Computed values

With DFT (r2SCAN), we obtain for orthorhombic LaTe2 [Pmmn, No. 59] (in the unit cell of LaSe2) a mean distance to the nearest neighbour of 3.082 Å and a mean distance from the Te site to its first shell of neighbours of 3.087 Å.

Calculations on orthorhombic SiSn [Pnnm, No. 58] with DFT (r2SCAN) yield a volume of 27.0 Å³/atom.